Compound & Space group & System & Theory & Result \\
\hline
rhombohedral Y$_{4}$Rh$_{2}$Au & #166 & - & r2SCAN & lattice constant a 4.876 Å; lattice constant c 23.86 Å; density 7.691 g/cm³; mean distance to the nearest neighbour 2.948 Å; shortest distance between two atoms 2.928 Å \\
hexagonal Zr$_{3}$PdCu$_{2}$Al$_{3}$ & #189 & Zn$_{Cu}$ center, 1 in 12 & r2SCAN & lattice constant a 6.586 Å; lattice constant c 4.059 Å; mean distance from the doped site to its 9 nearest neighbours 2.756 Å; change in volume per atom 0.244 % \\
orthorhombic LaPtAl & #62 & Zn$_{Pt}$ center, 1 in 8 & r2SCAN & lattice constant a 7.399 Å; lattice constant b 4.539 Å; lattice constant c 7.821 Å; mean distance from the doped site to its 9 nearest neighbours 3.005 Å; change in volume per atom 0.512 % \\
monoclinic In$_{2}$Ga$_{3}$Al$_{3}$P$_{8}$ & #6 & Ge$_{In}$ center (site 1 of 2), 1 in 4 & r2SCAN & lattice constant a 6.830 Å; lattice constant b 3.917 Å; lattice constant c 13.02 Å; mean distance from the doped site to its 4 nearest neighbours 2.419 Å; change in volume per atom -0.992 % \\